First-principles data

r2SCAN+rVV10 run on AlYI4 in C2/m finished: average distance from the Al site to its 6 nearest neighbors = 3.229 Å
DFT-r2SCAN run on AlAgRbF6 in C2 finished: average distance from the Al site to its 6 nearest neighbors = 1.819 Å
DFT-PBEsol run on In3Al2Bi2 in C2/m finished: average distance from the Al site to its 6 nearest neighbors = 2.885 Å